First-principles data

r2SCAN run on rocksalt ZrN, -2.4% biaxial (111) strain at constant perpendicular cell length finished: lowest Γ-point phonon frequency excluding acoustic modes (imaginary reported as negative) = 530.1 cm-1
PBEsol run on Ge2Sn4SiC [Amm2], +0.8% [100] uniaxial strain finished: lowest Γ-point phonon frequency excluding acoustic modes (imaginary reported as negative) = 38.22 cm-1
PBEsol run on LuTe [P-6m2], at the lattice parameters of ZrTe finished: lowest Γ-point phonon frequency excluding acoustic modes (imaginary reported as negative) = 168.4 cm-1
vdW-DF2 run on Ba2InBiO6 [Fm-3m] finished: lowest Γ-point phonon frequency excluding acoustic modes (imaginary reported as negative) = -137.3 cm-1
PET-OMAD-S (machine-learned potential) run on K3CsCl4 [Cmmm], +4.5% (010) biaxial strain finished: lowest Γ-point phonon frequency excluding acoustic modes (imaginary reported as negative) = 41.79 cm-1
HSE03 run on Al2La4O [I4/mmm] finished: lowest Γ-point phonon frequency excluding acoustic modes (imaginary reported as negative) = 48.67 cm-1
rev-vdW-DF2 run on B4PAsSb2 [Pmm2] finished: lowest Γ-point phonon frequency excluding acoustic modes (imaginary reported as negative) = 106.8 cm-1
PBEsol run on WYN3 [R3c], -3% [11-20] uniaxial strain, lateral dimensions fixed finished: lowest Γ-point phonon frequency excluding acoustic modes (imaginary reported as negative) = 113.3 cm-1, orientationally averaged electronic relative permittivity εr,∞ = 13.57, direction-averaged n(0) = 3.683
HSE06 run on PtIrGe [F-43m] finished: lowest Γ-point phonon frequency excluding acoustic modes (imaginary reported as negative) = 174.6 cm-1
MACE-MPA-0 (machine-learned potential) run on PtNb4 [C2/m] finished: lowest Γ-point phonon frequency excluding acoustic modes (imaginary reported as negative) = 84.42 cm-1
r2SCAN run on vacancy-ordered double perovskite HfCs2I6 finished: lowest Γ-point phonon frequency excluding acoustic modes (imaginary reported as negative) = 15.27 cm-1
r2SCAN+rVV10 run on VHfS2Se2 [C2/m] finished: lowest Γ-point phonon frequency excluding acoustic modes (imaginary reported as negative) = 75.25 cm-1